First-principles data

clean monoclinic HfO2(001) surface, surface Hf atom (bonded to 5 O and H, and to 2 C of the adsorbate; 0.8 Å below the adsorbate-free surface's top heavy atom) beside intact adsorbed ZnEt2, surface coverage 0.95 nm⁻² by r²SCAN+rVV10 (remark: the surface is metastable, as it has a lower form) => shortest Hf-O bond distance 2.00 angstrom, largest bond length d(Hf–O) 2.39 angstrom, Hf–H bond length 2.34 angstrom, smallest r(Hf–C) to the adsorbed species 2.45 angstrom, Hf-C bond length to adsorbate (max) 2.79 angstrom
α-cristobalite SiO2(101) with 2.4 OSiMe3 and 2.4 OH per nm², Hf atom (in a molecule with no bond to the surface; bonded to 4 O) of intact adsorbed Hf(OMe)4, coverage 0.61 per nm² by r²SCAN+rVV10 (remark: one of several forms of this termination) => shortest Hf-O bond distance 1.91 angstrom, largest bond length d(Hf–O) 1.97 angstrom, vertical position with respect to the top non-H surface atom prior to adsorption 0.6 angstrom